{"compound": "HfAuSn", "space_group": "F-43m", "method": "HISS+SOC", "calculated band-gap energy [eV]": 0.00}